DFT results

With DFT (r2SCAN), we obtain for TaPd<sub>6</sub>Cu<sub>5</sub>(010) (space group #65) (slab thickness = 11.8 Å) an electronic density of states near the Fermi level (within about 0.2 eV) of 0.309 states/eV per atom.